Simulation summary

crystal & case & theory & remark & net Bader charge on the reacting Cl atom at the saddle point [e] \\
\hline
Mo(110) + 3.6 Cl nm⁻² (terrace) & etch step *MoOCl2 + *Cl → MoOCl3(g) (the Mo is an adatom, and takes Cl from the terrace), 1.12 nm² slab cell & r²SCAN+rVV10 & the saddle may be that of another motion & -0.64 \\